DFT results

## HfO2(-111) (monoclinic, clean surface), surface Hf atom (bonded to 6 O, and to Cl of the adsorbate; 1.3 Å below the adsorbate-free surface's top heavy atom) beside reacted HCl (split into Cl (on Hf) and H (on O)), coverage 0.76 × 10¹⁴ cm⁻²
r²SCAN ΔSCF on r²SCAN+rVV10 geometries results
remark: its lab check passed, but had no case like this; other products may be lower; less sure for a transition metal in a compound
core-level Hf 4f7/2 binding-energy shift (relative to the substrate's own line): 0.11 eV
initial-state part of the Hf 4f7/2 shift (relative to the substrate's own line): 0.06 eV
final-state (screening) part of the Hf 4f7/2 shift (relative to the substrate's own line): 0.05 eV